{"formula": "SiO2/Si(001)", "case": "Si dangling bond (backed by three Si, a model of the Pb1 centre) near the interface, 0.6 Å into the Si from interface 2, total charge 0, reaction: Si-H + H2O → Si-OH + H2", "xc": "RPBE", "remark": "one path at one site in one model; the products have a lower arrangement; not checked against measurements", "ΔE of the final state (reference: passivated site alone at q = 0 and free H2O) [eV]": 0.59}